First-principles data

scalar-relativistic MP2 run on pair of neutral B and Ba atoms in vacuum, lowest potential curve found, separated-atom asymptote set to zero (remark: not checked against measurements) finished: interatomic potential energy U(r) at r = 1 Å = 64.36 eV, interatomic potential energy U(r) at r = 1.1 Å = 42.64 eV, interatomic potential energy U(r) at r = 1.2 Å = 27.99 eV, interatomic potential energy U(r) at r = 1.3 Å = 18.35 eV, interatomic potential energy U(r) at r = 1.4 Å = 12.09 eV, interatomic potential energy U(r) at r = 1.5 Å = 7.976 eV